Computed values

Calculations on TaZr2TiN4 (Cmmm) with r2SCAN yield a mean atomic volume of 11.1 Å^3/atom.

Calculations on AgCu2AsSe4 (I-42m) with PET-MAD-S 1.6 (machine-learned potential) yield a mean atomic volume of 22.8 Å^3/atom.